DFT results

sulfur impurity at the CSL Σ5 (210)[001] symmetric tilt boundary in fcc copper, X_Cu substitutional at the GB, distance to GB plane 1.1 Å, one X atom per 0.86 nm²
functional: DFT-r2SCAN
remark: this method missed its lab check
segregation energy relative to a substitutional site in bulk Cu (negative = favorable segregation): -1.16 eV